DFT results

compound; symmetry; functional; result
Fe1 Nb1 Pt6; No. 123; r2SCAN with spin–orbit coupling; "Nb orbital moment for magnetization along the c axis 0.008 μB; Fe orbital moment for magnetization along the c axis 0.045 μB; Fe orbital magnetic moment (spin quantization axis along a) 0.048 μB"
C18H16MnN5O4; No. 2; r2SCAN with spin–orbit coupling; μ_orb of Mn (spins ∥ [0.48 0.90 1]) -0.002 μB